DFT results

Calculations on the 1L α-In$_{2}$Se$_{3}$ (tetrahedral In down)/VS$_{2}$ interface with r²SCAN+rVV10 with HSE06 band edges (remark: this method failed a lab check: a barrier's change between two contacts, against spectra) yield an electron barrier of 1.29 eV and a hole barrier of 0.246 eV. With r²SCAN+rVV10, we obtain for F-43m BeTe(110) on F-43m BP(110) a work of separation of 0.923 J/m², a shortest distance across of 2.02 Å and an interface dipole of -1.07 eV.